Formula  Case  Theory  Substitution energy [eV]
scheelite-type ZrSiO₄  point defect H_O, 1/16 substitution  r²SCAN  6.2